Computed values

We ran GLLB-SC on Zn3S2Se [I-4m2, No. 119] and found that its effective mass of electrons is 0.17 m_e.
We ran PET-OMAD-S (machine-learned potential) on Nb3W3Al2 [R32, No. 155] and found that its compression modulus is 191 GPa.